DFT-r2SCAN run on orthorhombic LiMgAlP2 in Pna2_1 finished: bulk modulus B = 60 GPa
r²SCAN+U run on tetragonal SrLaAlVO6 in I-4 finished: mean atomic volume = 11.2 Å³/atom
r²SCAN+rVV10 run on orthorhombic NaOH·H2O in Pca2_1 finished: mean atomic volume = 8.6 Å³/atom
DFT-r2SCAN run on monoclinic LiMn31Si8B12 in Pm (remark: the magnetic order is undecided) finished: total magnetic moment per atom = 1.64 μ_B/atom
DFT-PBEsol run on cubic BaPtSi (210) in P2_13 finished: work function φ = 3.19 eV
DFT-r2SCAN run on cubic Pt2GaGe3 (111) in Pn-3m finished: work function φ = 4.57 eV
r²SCAN+rVV10 run on Pb5Ti4O13 in Pmmn finished: heat of formation = -2.48 eV/atom
r²SCANh run on BiAuO2 in Immm finished: heat of formation = -0.74 eV/atom